Computed values

TaCl5 on the bare titanium (0001) surface, coverage 0.84 per nm², intact by r2SCAN+rVV10 (remark: the slab's magnetism is unchecked; the slab's magnetism is probably much exaggerated; at best metastable, as a reacted form is lower in r2SCAN+rVV10; some Bader basins are ill defined) => net atoms-in-molecules (Bader) charge on the adsorbate -2.84 e
CH3CH2C adsorbed on Si/Ti-terminated Ti5Si3(0001) by rev-vdW-DF2 (remark: the program warned about an electronic state) => net QTAIM charge on the adsorbate -1.27 e, work function shift on adsorption at 1 adsorbate per 1.44 nm² -0.30 eV, wavenumber of the stiffest harmonic adsorbate mode 3028 1/cm
SiH2Cl2 adsorbed on Ru/Si-terminated CsCl-type RuSi(110) precovered with 3.1 PF3 per nm², 0.97 nm² cell by rev-vdW-DF2 (remark: it may split as it lands) => net QTAIM charge on the adsorbate 0.01 e, Δφ on adsorption 0.04 eV, wavenumber of the stiffest harmonic adsorbate mode 1810 1/cm
BHN(C(CH3)(NCH3))(CH3) on Ru(10-11) by rev-vdW-DF2 (remark: some starts fell apart, so it may be short-lived) => net QTAIM charge on the adsorbate -0.55 e, work function shift on adsorption at 1 adsorbate per 0.93 nm² -1.25 eV, wavenumber of the stiffest harmonic adsorbate mode 3030 1/cm
NH3 adsorbed on PF3-precovered Rh(111) with 3.0 PF3 per nm², 1.01 nm² cell by rev-vdW-DF2 => net QTAIM charge on the adsorbate 0.22 e, Δφ on adsorption -0.55 eV, wavenumber of the stiffest harmonic adsorbate mode 3436 1/cm
CHC(C)OH on the (100) surface of iridium by rev-vdW-DF2 => net QTAIM charge on the adsorbate -0.37 e, work function shift on adsorption at 1 adsorbate per 1.19 nm² -0.69 eV, wavenumber of the stiffest harmonic adsorbate mode 3576 1/cm
SiH3SiHSiH3 adsorbed on Si-terminated NbSi2(10-12) precovered with 9.1 Cl per nm², 1.53 nm² cell by rev-vdW-DF2 (remark: the surface itself rearranges; the layer rearranges into a higher form than its reference, and a lower one may exist; the layer has a lower arrangement that the search missed; the search may have missed a lower arrangement of the layer; may include a further rebuilding of the surface) => net QTAIM charge on the adsorbate 0.31 e, Δφ on adsorption -0.07 eV, wavenumber of the stiffest harmonic adsorbate mode 2197 1/cm
SiHI2 adsorption on NiSi(111) terminated by both Ni and Si, bearing 1.9 preadsorbed ethylcyclopentadienyl ligands per nm², 1.54 nm² cell by rev-vdW-DF2 => net QTAIM charge on the adsorbate -0.32 e, Δφ on adsorption 0.34 eV, wavenumber of the stiffest harmonic adsorbate mode 2110 1/cm
SiH(NMe2)3 adsorbed on bare In0.5Ga0.5As(110), coverage 0.69 per nm², intact by r2SCAN+rVV10 (remark: the alloy is an ordered stand-in) => net atoms-in-molecules (Bader) charge on the adsorbate 0.04 e, change in vacuum level on adsorption -0.93 eV
atomic H adsorbed on Al-terminated γ-TiAl(110) precovered with 8.8 H per nm², 1.37 nm² cell by rev-vdW-DF2 => net QTAIM charge on the adsorbate -0.85 e, Δφ on adsorption 0.27 eV, wavenumber of the stiffest harmonic adsorbate mode 1226 1/cm
PH3 on chlorinated α-Al2O3(0001) exposing 5.1 terminal Cl and 5.1 bridging OH per 100 Å², coverage 0.73 per nm², intact by r2SCAN+rVV10 => net atoms-in-molecules (Bader) charge on the adsorbate 0.08 e, change in vacuum level on adsorption -0.44 eV
IrCl3 adsorbate on the Si-terminated (011) surface of IrSi (axis setting b < a < c) precovered with 19.1 Ir atoms per nm², 1.57 nm² cell by rev-vdW-DF2 (remark: the surface itself rearranges; an adsorbed state may be short-lived; it may split as it lands) => net QTAIM charge on the adsorbate -0.70 e, Δφ on adsorption 0.01 eV, wavenumber of the stiffest harmonic adsorbate mode 273 1/cm
H adatom on O-precovered, Si-terminated Mo3Si(110) (17.0 O/nm²), 1.35 nm² cell by rev-vdW-DF2 (remark: the surface itself rearranges; the layer rearranges into a lower form than its reference; the layer has a lower arrangement that the search missed; the search may have missed a lower arrangement of the layer; may include a further rebuilding of the surface) => net QTAIM charge on the adsorbate -0.62 e, Δφ on adsorption -0.27 eV, wavenumber of the stiffest harmonic adsorbate mode 2236 1/cm
GaMe3 adsorbed on bare diamond(100), with symmetric dimers (2×1), coverage 0.99 per nm², intact by r2SCAN+rVV10 (remark: partly dissociated, with a bond stretched by over 18%; at best metastable, as a reacted form is lower in r2SCAN+rVV10) => net atoms-in-molecules (Bader) charge on the adsorbate 0.96 e, change in vacuum level on adsorption -1.26 eV
hydroxylated monoclinic HfO2(001) (7.6 bridging OH per nm²) with adsorbed HCOOH, coverage 0.95 per nm², intact by r2SCAN+rVV10 (remark: at best metastable, as a reacted form is lower in r2SCAN+rVV10) => net atoms-in-molecules (Bader) charge on the adsorbate -0.01 e, change in vacuum level on adsorption -0.34 eV
Mo(C6H6)2 on Si-terminated tetragonal MoSi2(112) with 4.8 preadsorbed I atoms per nm², 1.65 nm² cell by rev-vdW-DF2 (remark: includes a transfer of charge that depends on the cell, and is probably overstated) => net QTAIM charge on the adsorbate 0.53 e, Δφ on adsorption -1.66 eV, wavenumber of the stiffest harmonic adsorbate mode 3103 1/cm